Calculated properties

Q: What does r²SCAN give for PdNi₆Fe (P-6m2, No. 187)?
A: The volume is 11.3 Å³/atom.